DFT results

* a single Zn adatom at a B step (with a triangular microfacet) of Ag(111): transition-state theory on r2SCAN+rVV10 (remark: this method missed its lab check on barriers) rate per path of hopping along the step's foot (25 °C) 1.3e+08 s⁻¹, rate per path of hopping along the step's foot (100 °C) 8.9e+08 s⁻¹, rate per path of hopping along the step's foot (250 °C) 8e+09 s⁻¹, rate per path of hopping along the step's foot (400 °C) 2.7e+10 s⁻¹
* single Fe adatom at a close-packed step of fcc Co(100): transition-state theory on r2SCAN+rVV10 with RPBE's prefactor (remark: this method missed its lab check on barriers) rate per path of hopping along the step's foot (25 °C) 7e+06 s⁻¹, rate per path of hopping along the step's foot (100 °C) 9.6e+07 s⁻¹, rate per path of hopping along the step's foot (250 °C) 1.9e+09 s⁻¹, rate per path of hopping along the step's foot (400 °C) 9.8e+09 s⁻¹
* single Bi atom adsorbed at a close-packed step of Ir(100): transition-state theory on RPBE with r2SCAN+rVV10's prefactor (remark: the same calculation in r2SCAN+rVV10 missed its lab check on barriers) rate per path of hopping along the step's foot (25 °C) 17000 s⁻¹, rate per path of hopping along the step's foot (100 °C) 710000 s⁻¹, rate per path of hopping along the step's foot (250 °C) 5.1e+07 s⁻¹, rate per path of hopping along the step's foot (400 °C) 5.4e+08 s⁻¹
* single Mn adatom at an A step (with a square microfacet) of Cu(111): transition-state theory on r2SCAN+rVV10 (remark: this method missed its lab check on barriers) rate per path of hopping along the step's foot (25 °C) 3.2e+08 s⁻¹, rate per path of hopping along the step's foot (100 °C) 2e+09 s⁻¹, rate per path of hopping along the step's foot (250 °C) 1.7e+10 s⁻¹, rate per path of hopping along the step's foot (400 °C) 5.3e+10 s⁻¹
* one adsorbed tin atom at a step with a triangular microfacet (B type) on the (111) surface of platinum: transition-state theory on PBEsol (remark: the same calculation in r2SCAN+rVV10 missed its lab check on barriers) rate per path of hopping along the step's foot (25 °C) 230000 s⁻¹, rate per path of hopping along the step's foot (100 °C) 5.3e+06 s⁻¹, rate per path of hopping along the step's foot (250 °C) 1.9e+08 s⁻¹, rate per path of hopping along the step's foot (400 °C) 1.4e+09 s⁻¹
* one adsorbed silver atom at a step with a triangular microfacet (B type) on the (0001) surface of rhenium: transition-state theory on PBEsol with r2SCAN+rVV10's prefactor (remark: the same calculation in r2SCAN+rVV10 missed its lab check on barriers) rate per path of hopping along the step's foot (25 °C) 160000 s⁻¹, rate per path of hopping along the step's foot (100 °C) 3.9e+06 s⁻¹, rate per path of hopping along the step's foot (250 °C) 1.5e+08 s⁻¹, rate per path of hopping along the step's foot (400 °C) 1.1e+09 s⁻¹
* single Al adatom at an A-type step on Al(111) with Ag in every other edge site: transition-state theory on r2SCAN+rVV10 (remark: this method missed its lab check on barriers; the adatom is metastable, as it's lower once it enters or rearranges the surface; the added element's arrangement is assumed) rate per path of hopping along the step's foot (25 °C) 210000 s⁻¹, rate per path of hopping along the step's foot (100 °C) 6.7e+06 s⁻¹, rate per path of hopping along the step's foot (250 °C) 3.4e+08 s⁻¹, rate per path of hopping along the step's foot (400 °C) 3.1e+09 s⁻¹
* single Rh adatom at an A step (with a square microfacet) of Ni(111): transition-state theory on RPBE (remark: the same calculation in r2SCAN+rVV10 missed its lab check on barriers) rate per path of hopping along the step's foot (25 °C) 8500 s⁻¹, rate per path of hopping along the step's foot (100 °C) 460000 s⁻¹, rate per path of hopping along the step's foot (250 °C) 4.3e+07 s⁻¹, rate per path of hopping along the step's foot (400 °C) 5.4e+08 s⁻¹